Calculated properties

r2SCAN gives WMoSn2O10 (space group Pm, monoclinic) (remark: doubtful: the cell and its end members may not have kept one structure) a mixing energy relative to SnWO5 and SnMoO5 in the Pmc21 structure of 0.613 meV/atom.